{"formula": "freestanding (1̄11)-oriented monoclinic HfO₂ (P21/c) thin film with a thickness of 6 cation layers", "case": "p(2×1), clean surfaces, 2 substitutional La at Hf sites with 1 O vacancy per 87 Å² cell, dopants in the surface cation layer", "xc": "PBEsol on r2SCAN+rVV10 geometries", "remark": "not checked against measurements", "solution energy (taking up hexagonal La2O3 and giving off monoclinic HfO2) [eV per La]": -0.712, "change on doping in the vacuum-level step (face near the dopants minus far face) [eV]": -0.82}
{"formula": "freestanding (001)-oriented monoclinic ZrO₂ (P21/c) thin film with a thickness of 6 cation layers", "case": "p(2×1), clean surfaces, 2 substitutional La at Zr sites with 1 O vacancy per 54 Å² cell, dopants in the surface cation layer", "xc": "r2SCAN+rVV10", "remark": "not checked against measurements; includes a lasting rearrangement of the host", "solution energy (taking up hexagonal La2O3 and giving off monoclinic ZrO2) [eV per La]": -0.685, "change on doping in the vacuum-level step (face near the dopants minus far face) [eV]": -2.11}
{"formula": "free-standing rutile (P42/mnm) TiO₂(110) slab with 6 cation layers", "case": "unpassivated slab, 2×1 in-plane supercell, 1 La in place of Ti and 1 H interstitial per 38 Å², dopants in the outermost cation plane", "xc": "one-shot HSE06 on r2SCAN+rVV10 orbitals and geometries", "remark": "not checked against measurements", "solution energy (taking up hexagonal La2O3 and H2O and giving off rutile TiO2) [eV per La]": -0.047}
{"formula": "freestanding Hf₀.₅Zr₀.₅O₂ membrane with (001) faces and 6 cation layers, derived from the antipolar orthorhombic Pbca polymorph", "case": "indexed on a 10.0 × 5.2 × 5.1 Å cell, Hf and Zr in alternate planes, bare, doped with 1 La for Hf and 1 interstitial H per 53 Å² cell, dopants in the outermost cation layer", "xc": "one-shot HSE06 on r2SCAN+rVV10 orbitals and geometries", "remark": "not checked against measurements; includes a lasting rearrangement of the host", "solution energy (taking up hexagonal La2O3 and H2O and giving off monoclinic HfO2) [eV per La]": -2.295}